step in which adsorbed RhCl(CO)2 and adsorbed Al react to give adsorbed Rh(CO)2 and adsorbed AlCl on Rh(211) by rev-vdW-DF2 (remark: a lower path, on which other bonds change too, may exist) => breaking Rh-Cl bond distance at the TS 3.15 Å, Cl-Al separation at the saddle point for the nascent bond 2.96 Å, absolute value of the transition-state imaginary frequency, frozen slab 91 cm^-1, net Bader charge of the adsorbate at the transition state 0.84 e, ΔE_ZPE‡ for the forward reaction 0.01 eV